Computed values

[r2SCAN] Ca2NiAuN (P4/mmm): average Ca Bader charge = 1.40 e, average Ni Bader charge = 0.07 e, average Au Bader charge = -1.31 e, average N Bader charge = -1.56 e
[r2SCAN] Cu2Cr3AsS8 (R-3m): Vzz at the Cu nucleus = -0.16 ×10²¹ V/m², EFG asymmetry (Cu) = 0.00, magnitude of the Cu quadrupole coupling constant = 0.829 MHz, highest NQR transition frequency for Cu = 0.415 MHz, Vzz at the Cr nucleus = -1.13 ×10²¹ V/m², EFG asymmetry (Cr) = 0.32
[r2SCAN] YNi2B (P6_222): mean imaginary dielectric constant ε₂ due to interband transitions at wavelengths of 800 to 2500 nm = 39
[r2SCAN+rVV10] C15H10F5NO (Cc): electron density-of-states effective mass = 15 m0, conduction band effective density of states Nc at room temperature = 1.5e+21 cm⁻³, energy distance from the lowest conduction band to the next = 0.00 eV, effective mass of holes = 13 m0, valence-band density-of-states effective mass = 6.7 m0, valence band effective density of states Nv at room temperature = 4.4e+20 cm⁻³
[r2SCAN] Ca2PdSn2 (C2/m): minimum Pd–Sn interatomic distance = 2.67 Å, minimum Ca–Sn interatomic distance = 3.23 Å
[r2SCAN+rVV10] C3H10ClNO3 (P2_12_12_1): electron effective mass = 7.70 m0
[r2SCAN] BaCuGaP2 (C2/m): minimum Cu–P interatomic distance = 2.35 Å, minimum Ga–P interatomic distance = 2.38 Å, minimum Ba–P interatomic distance = 3.12 Å
[r2SCAN+rVV10] RbKGe2Br6 (C2/c): minimum Ge–Br interatomic distance = 2.48 Å, minimum K–Br interatomic distance = 3.36 Å, minimum Rb–Br interatomic distance = 3.41 Å
[r2SCAN] CaF2 (Pnma): Vzz at the Ca nucleus = -1.80 ×10²¹ V/m², EFG asymmetry (Ca) = 0.66, magnitude of the Ca quadrupole coupling constant = 1.78 MHz, highest NQR transition frequency for Ca = 0.364 MHz
[r2SCAN] TaV3C2As2 (P3m1): density of states at the Fermi level with spin-orbit coupling = 0.49 per eV per atom
[r2SCAN] SrCaLa2Ni (P4/mmm): 11 component of the elastic stiffness tensor in Voigt notation = 48.0 GPa, 12 component of the elastic stiffness tensor in Voigt notation = 30.0 GPa, 13 component of the elastic stiffness tensor in Voigt notation = 16.1 GPa, 33 component of the elastic stiffness tensor in Voigt notation = 48.2 GPa, 44 component of the elastic stiffness tensor in Voigt notation = 14.2 GPa, 66 component of the elastic stiffness tensor in Voigt notation = 14.1 GPa
[r2SCAN+rVV10] PdF2 (P2_1/c): CB effective mass mn* within the layers = 2.4 m0, electron density-of-states effective mass = 3.6 m0, conduction band effective density of states Nc at room temperature = 1.7e+20 cm⁻³, energy distance from the lowest conduction band to the next = 0.77 eV, effective mass of holes = 3.0 m0, mh* (∥ layers) = 4.2 m0
[r2SCAN] Pd7Sn (Fm-3m): imaginary part of the interband dielectric function at 3 eV = 12, imaginary part of the interband dielectric function at 5 eV = 6.7
[r2SCAN] NiPtSi2 (P2_1/m): Vzz at the Ni nucleus = -2.48 ×10²¹ V/m², EFG asymmetry (Ni) = 0.17, magnitude of the Ni quadrupole coupling constant = 9.73 MHz, highest NQR transition frequency for Ni = 4.89 MHz
[r2SCAN] Ti5WGa4 (P4/mmm): calculated band-gap energy (incl. SOC) = 0.00 eV
[r2SCAN] Na2AcOsO6 (P2_1/c): average Na Bader charge = 0.88 e, average Ac Bader charge = 2.31 e, average Os Bader charge = 2.81 e, average O Bader charge = -1.15 e
[r2SCAN] Rb3AgCr2O8 (P-3m1): formation energy = -1.9 eV per atom
[r2SCAN+rVV10] C30H34O8 (C2): b-axis electron effective mass = 5.0 m0, electron m* (∥ a) = 7.1 m0
[r2SCAN] CrB-type NdGa: average QTAIM atomic volume of Nd = 24.1 Å³, average QTAIM atomic volume of Ga = 28.7 Å³
[r2SCAN+U] K2CoSi4O10 (P-1): local magnetic moment on Co = 2.56 μ_B
[r2SCAN] Ti5Ru3 (P4/mmm): N_3d(EF) of Ti in states/(eV·Ti atom) = 0.69, N_4d(EF) of Ru in states/(eV·Ru atom) = 0.21
[r2SCAN+U] AlWO4 (C2/m): effective mass of electrons at an angle of 18° to the crystallographic c axis = 2.5 m0, effective mass of electrons at an angle of 18° to the normal of the (100) plane = 4.6 m0, b-axis electron effective mass = 6.0 m0
[r2SCAN] Sc3Ru3Ge2Si (P-62m): mean imaginary dielectric constant ε₂ due to interband transitions at wavelengths of 800 to 2500 nm = 17
[r2SCAN+rVV10] LiInNpCl6 (P-31c): local magnetic moment on Np = 2.88 μ_B